First-principles data

Task: estimate the DFT-r2SCAN result for AlGa2Zn8 (space group #12).
Answer: mean Zn Bader volume 15.4 Å^3, mean Ga Bader volume 17.8 Å^3 and mean Al Bader volume 11.8 Å^3